Calculated properties

- Hg₂Co₂SF₆ pyrochlore: r²SCAN+U average Bader charge of Hg 0.97 e, average Bader charge of Co 1.56 e, average Bader charge of S -0.35 e, average Bader charge of F -0.79 e
- CaTaAs₂ (space group R3̄m): r2SCAN average Bader charge of Ca 1.38 e, average Bader charge of Ta 1.50 e, average Bader charge of As -1.44 e
- Cs₂PdI₂Cl₂ (space group Pmm2): r²SCAN+rVV10 average Bader charge of Cs 0.84 e, average Bader charge of Pd 0.38 e, average Bader charge of I -0.39 e, average Bader charge of Cl -0.64 e
- NiRuSb₆ (space group C2/m): r2SCAN average Bader charge of Ni -0.26 e, average Bader charge of Ru -0.50 e, average Bader charge of Sb 0.13 e
- C₁₁H₉N₃O₂S (space group P2₁): r²SCAN+rVV10 average Bader charge of C 0.07 e, average Bader charge of H 0.14 e, average Bader charge of O -0.51 e, average Bader charge of N -0.43 e, average Bader charge of S 0.27 e
- K4AtO6 (space group R-3c): r2SCAN average Bader charge of K 0.86 e, average Bader charge of At 3.25 e, average Bader charge of O -1.11 e
- CaMg₃ (space group P6₃/mmc): r2SCAN average Bader charge of Ca 1.22 e, average Bader charge of Mg -0.41 e
- LaAgGa (space group Imm2): r2SCAN average Bader charge of La 1.44 e, average Bader charge of Ag -0.83 e, average Bader charge of Ga -0.61 e
- Sc₂NiIr (space group P4/mmm): r2SCAN average Bader charge of Sc 1.57 e, average Bader charge of Ni -1.35 e, average Bader charge of Ir -1.78 e
- Cs₃YF₇ (space group Cm): r2SCAN average Bader charge of Cs 0.93 e, average Bader charge of Y 2.37 e, average Bader charge of F -0.74 e
- CrCo₂Zn (space group P4/mmm): r2SCAN average Bader charge of Cr 0.63 e, average Bader charge of Co -0.37 e, average Bader charge of Zn 0.10 e
- Sr₂MnS₂F₂ (space group P4̄m2): r2SCAN average Bader charge of Sr 1.63 e, average Bader charge of Mn 1.15 e, average Bader charge of S -1.35 e, average Bader charge of F -0.86 e